{"compound": "AbbA AbbA-stacked parallel bilayer GaS", "system": "compressive normal stress of 4 GPa across the layers, letters run bottom to top, capital letters denote anions", "method": "HSE06-D3(BJ) on r²SCAN+rVV10 geometries", "remark": "not checked against measurements; sensitive to the layer spacing, which this method didn't relax", "energy (enthalpy) relative to AbbA BccB stacking [meV per unit cell]": 252.54}